First-principles data

WMoTe4, sheet, in-plane uniaxial ε = +1.5%, ⊥ shortest lattice translation
functional: PBE
electron affinity: 3.67 eV

BiSb3S6, sheet
functional: r²SCAN+rVV10
remark: doubtful
electron affinity: 5.11 eV

As2Se3 (arsenic(III) selenide), sheet
functional: PBEsol
electron affinity: 3.80 eV

Ga2SeS, sheet
functional: PBE
remark: doubtful
electron affinity: 4.18 eV

MoSe2 (molybdenum(IV) selenide), sheet
functional: r²SCAN+rVV10
electron affinity: 3.85 eV

Ge2NI, sheet
functional: HSE06@PBE
electron affinity: 4.09 eV

Bi2Te3 (dibismuth tritelluride), sheet
functional: PBEsol+D3(BJ)
electron affinity: 4.36 eV

BN (boron nitride), sheet, in-plane εxx = εyy = +0.75%
functional: LDA
electron affinity: 1.79 eV